Mo4 Ta1 W3 (Pmmm, orthorhombic) (-1.5% biaxial strain in the (100) plane) was studied in HISS (remark: doubtful), where its strain-induced change in total energy equals 14.80 meV per atom.

B-divanadium pentoxide (+1.5% biaxial strain in the (010) plane) was studied in DFT (PBEsol), where its strain-induced change in total energy equals 3.712 meV per atom and its average in-plane stress (tensile positive) equals 3.861 GPa.

layered lithium cobalt dioxide (R-3m, rhombohedral) (+1.2% uniaxial strain along [1-100]) was studied in r²SCAN+rVV10, where its strain-induced change in total energy equals 1.282 meV per atom and its axial stress under uniaxial loading (tensile positive) equals 4.326 GPa.

Within DFT (r2SCAN), Ir2 Mn1 (Cmmm, orthorhombic) (+3.6% uniaxial strain along [010], other dimensions held) (remark: doubtful: two programs disagree under PBEsol) is found to have a strain-induced change in total energy of 21.18 meV per atom and an axial stress under uniaxial loading (tensile positive) of 12.83 GPa.